DFT results

r²SCAN run on TaWIr6 (P-6m2) finished: crystal density = 21.44 g/cm^3, nearest-neighbor distance averaged over all atoms = 2.724 angstrom, lattice parameter a = 5.537 angstrom, lattice parameter c = 4.428 angstrom, avg. NN distance at the W site (12 neighbors) = 2.749 angstrom
r²SCAN run on Al4PAs3 (Amm2) finished: crystal density = 3.394 g/cm^3, nearest-neighbor distance averaged over all atoms = 2.416 angstrom, lattice parameter a = 3.977 angstrom, b = 7.955 angstrom, lattice parameter c = 11.25 angstrom, avg. NN distance at the Al site (4 neighbors) = 2.436 angstrom
r²SCAN run on STe5Ti4 (C2/m) finished: crystal density = 6.077 g/cm^3, nearest-neighbor distance averaged over all atoms = 2.586 angstrom, lattice parameter a = 16.87 angstrom, b = 3.705 angstrom, lattice parameter c = 7.713 angstrom, conventional unit cell angle β = 102.5 °
PBEsol run on Fe8Mn3Ni3Pt2 (Amm2) (remark: doubtful) finished: crystal density = 10.60 g/cm^3, nearest-neighbor distance averaged over all atoms = 2.471 angstrom, lattice parameter a = 2.541 angstrom, b = 5.003 angstrom, lattice parameter c = 29.04 angstrom, avg. NN distance at the Mn site (12 neighbors) = 2.532 angstrom
rev-vdW-DF2 run on Y4O4IBr3 (I4mm) finished: crystal density = 5.103 g/cm^3, nearest-neighbor distance averaged over all atoms = 2.557 angstrom, lattice parameter a = 5.448 angstrom, lattice parameter c = 17.24 angstrom, avg. NN distance at the Y site (4 neighbors) = 2.229 angstrom
r²SCAN run on Mn3Pt (Pm-3n) finished: crystal density = 9.844 g/cm^3, nearest-neighbor distance averaged over all atoms = 2.549 angstrom, lattice parameter a = 4.952 angstrom, avg. NN distance at the Mn site (14 neighbors) = 2.877 angstrom
HSE06 run on BaSi2 (P4332), -1.2% biaxial strain in the (001) plane finished: crystal density = 4.313 g/cm^3, nearest-neighbor distance averaged over all atoms = 2.731 angstrom, minimum first-shell distance around Ba = 3.342 angstrom, maximum first-shell Ba–neighbour separation r_max = 3.392 angstrom, strain perpendicular to the (001) plane = 1.004 % [experiment: unstrained BaSi2 (orthorhombic BaSi2 type, Pnma): density = 3.54 g/cm³]
HSE06 run on Ca2LuO6Ru (C2/m) finished: crystal density = 5.941 g/cm^3, nearest-neighbor distance averaged over all atoms = 2.044 angstrom, lattice parameter a = 9.614 angstrom, b = 5.660 angstrom, lattice parameter c = 5.626 angstrom, conventional unit cell angle β = 124.3 °
r²SCAN run on defect chalcopyrite CdAl2Se4 (I-4) finished: crystal density = 4.392 g/cm^3, nearest-neighbor distance averaged over all atoms = 2.436 angstrom, lattice parameter a = 5.821 angstrom, lattice parameter c = 10.76 angstrom, avg. NN distance at the Se site (3 neighbors) = 2.486 angstrom [experiment: density = 4.54 g/cm³ (tetragonal, chalcopyrite type, calculated from X-ray cell), a = 5.747, c = 10.68 Å (defect chalcopyrite, 298 K)]
HSE06 run on HgMgS3SeZn2 (Cm) finished: crystal density = 4.815 g/cm^3, nearest-neighbor distance averaged over all atoms = 2.405 angstrom, lattice parameter a = 14.82 angstrom, b = 4.011 angstrom, lattice parameter c = 6.967 angstrom, conventional unit cell angle β = 117.9 °
HSE06 run on CaN2Si (P4/nmm) finished: crystal density = 3.488 g/cm^3, nearest-neighbor distance averaged over all atoms = 1.921 angstrom, lattice parameter a = 3.517 angstrom, lattice parameter c = 7.405 angstrom, avg. NN distance at the Si site (5 neighbors) = 1.856 angstrom
rev-vdW-DF2 run on WV2S2Se4 (P3m1), spins alternating (11-20) planes finished: crystal density = 6.237 g/cm^3, nearest-neighbor distance averaged over all atoms = 2.458 angstrom
PBEsol run on CIn2W2 (P6_3/mmc) finished: crystal density = 12.38 g/cm^3, nearest-neighbor distance averaged over all atoms = 2.392 angstrom, lattice parameter a = 3.131 angstrom, lattice parameter c = 19.26 angstrom, avg. NN distance at the W site (3 neighbors) = 2.127 angstrom
r²SCAN run on CdNZr2 (Cmcm) finished: crystal density = 7.534 g/cm^3, nearest-neighbor distance averaged over all atoms = 2.378 angstrom, lattice parameter a = 3.291 angstrom, b = 18.10 angstrom, lattice parameter c = 4.572 angstrom, avg. NN distance at the Cd site (2 neighbors) = 2.758 angstrom
r²SCAN run on AlNb6Pb (Pm-3) finished: crystal density = 8.980 g/cm^3, nearest-neighbor distance averaged over all atoms = 2.628 angstrom, lattice parameter a = 5.270 angstrom, avg. NN distance at the Pb site (12 neighbors) = 2.972 angstrom
r²SCAN run on Ca2IrO4 (I4/mmm) finished: crystal density = 6.277 g/cm^3, nearest-neighbor distance averaged over all atoms = 2.033 angstrom, lattice parameter a = 3.856 angstrom, lattice parameter c = 11.97 angstrom, avg. NN distance at the Ca site (9 neighbors) = 2.622 angstrom
PBEsol run on Co (R-3m) finished: crystal density = 9.413 g/cm^3, nearest-neighbor distance averaged over all atoms = 2.439 angstrom, lattice parameter a = 2.456 angstrom, lattice parameter c = 17.90 angstrom, avg. NN distance at the Co site (12 neighbors) = 2.450 angstrom [experiment: Co (hcp, P63/mmc): density = 8.85 g/cm³ (298 K)]
PBEsol run on GaSe4V (P2_12_12) finished: crystal density = 5.976 g/cm^3, nearest-neighbor distance averaged over all atoms = 2.446 angstrom
r²SCAN+rVV10 run on O3PbSi (Pmmn) finished: crystal density = 6.822 g/cm^3, nearest-neighbor distance averaged over all atoms = 1.723 angstrom, lattice parameter a = 4.863 angstrom, b = 5.540 angstrom, lattice parameter c = 5.119 angstrom, avg. NN distance at the Si site (3 neighbors) = 1.580 angstrom [experiment: O3PbSi (alamosite, P2/c): density = 6488 kg/m³]
r²SCAN run on FeInO4 (P2_1/c) finished: crystal density = 5.990 g/cm^3, nearest-neighbor distance averaged over all atoms = 1.869 angstrom, lattice parameter a = 5.464 angstrom, b = 4.691 angstrom, lattice parameter c = 5.395 angstrom, conventional unit cell angle β = 109.8 °
r²SCAN run on TiRu2Al5 (Pmmm) finished: crystal density = 5.593 g/cm^3, nearest-neighbor distance averaged over all atoms = 2.630 angstrom, lattice parameter a = 4.260 angstrom, b = 4.306 angstrom, lattice parameter c = 6.230 angstrom, avg. NN distance at the Ru site (12 neighbors) = 2.775 angstrom
PBEsol run on BiPb3Pu4 (Pm-3m) (remark: not the ground state) finished: crystal density = 12.00 g/cm^3, nearest-neighbor distance averaged over all atoms = 3.150 angstrom, lattice parameter a = 6.299 angstrom, avg. NN distance at the Pb site (6 neighbors) = 3.150 angstrom
r²SCAN run on Ag2Au3MgSr (C2) finished: crystal density = 10.71 g/cm^3, nearest-neighbor distance averaged over all atoms = 2.834 angstrom, lattice parameter a = 5.446 angstrom, b = 10.23 angstrom, lattice parameter c = 5.736 angstrom, conventional unit cell angle β = 117.0 °
r²SCAN run on Ca2GeSiZn6 (Amm2) finished: crystal density = 5.213 g/cm^3, lattice parameter a = 5.768 angstrom, b = 5.823 angstrom, lattice parameter c = 10.87 angstrom, mean radius of the first coordination shell around the zinc site = 2.535 angstrom
PBEsol run on Co3Fe (Pmmn) (remark: doubtful: the run may have ended in a false, metastable or unconverged electronic or spin state) finished: crystal density = 9.415 g/cm^3, nearest-neighbor distance averaged over all atoms = 2.422 angstrom, lattice parameter a = 3.947 angstrom, b = 4.884 angstrom, lattice parameter c = 8.512 angstrom, avg. NN distance at the Co site (12 neighbors) = 2.439 angstrom
PBEsol run on Cu12SbSn3 (Fmm2) finished: crystal density = 9.235 g/cm^3, nearest-neighbor distance averaged over all atoms = 2.597 angstrom, lattice parameter a = 8.505 angstrom, b = 10.92 angstrom, lattice parameter c = 9.608 angstrom, avg. NN distance at the Cu site (12 neighbors) = 2.697 angstrom
r²SCAN run on Al2Ga4InN7 (R3m) finished: crystal density = 5.532 g/cm^3, nearest-neighbor distance averaged over all atoms = 1.934 angstrom, lattice parameter a = 3.203 angstrom, lattice parameter c = 55.32 angstrom, avg. NN distance at the N site (4 neighbors) = 1.968 angstrom
r²SCAN run on C6Si3Ti2V (P3m1) finished: crystal density = 3.658 g/cm^3, nearest-neighbor distance averaged over all atoms = 1.922 angstrom, lattice parameter a = 3.166 angstrom, lattice parameter c = 15.85 angstrom, avg. NN distance at the V site (4 neighbors) = 1.954 angstrom
r²SCAN run on CaGeIn2O6 (R3), R3 ordering, 60% unlike pairs finished: crystal density = 5.745 g/cm^3, nearest-neighbor distance averaged over all atoms = 1.996 angstrom, lattice parameter a = 5.371 angstrom, lattice parameter c = 30.43 angstrom
r²SCAN run on AlCo4InZr4 (C2/m) finished: crystal density = 7.507 g/cm^3, nearest-neighbor distance averaged over all atoms = 2.508 angstrom, lattice parameter a = 8.509 angstrom, b = 5.281 angstrom, lattice parameter c = 8.374 angstrom, conventional unit cell angle β = 119.2 °
r²SCAN run on As6Ga7Sb (R3m) finished: crystal density = 5.317 g/cm^3, nearest-neighbor distance averaged over all atoms = 2.464 angstrom, lattice parameter a = 4.058 angstrom, lattice parameter c = 69.61 angstrom, avg. NN distance at the As site (4 neighbors) = 2.471 angstrom
r²SCAN run on AlMn3Nb2 (P4/mmm) finished: crystal density = 6.839 g/cm^3, nearest-neighbor distance averaged over all atoms = 2.696 angstrom, lattice parameter a = 3.173 angstrom, lattice parameter c = 9.106 angstrom, avg. NN distance at the Nb site (8 neighbors) = 2.714 angstrom